DFT results

[DFT (r2SCAN)] hexagonal close-packed iridium, (0001) in-plane biaxial strain of +1%: lattice parameter a = 2.763 Å, c = 4.397 Å, calculated density = 21.96 g/cc, mean NN distance = 2.716 Å, minimum first-shell coordination distance d_min of Ir = 2.716 Å, d_max from Ir to its first coordination shell = 2.763 Å; vs experimental value: unstrained Ir (fcc, Fm-3m): density 22.55 g/cm³ (298 K)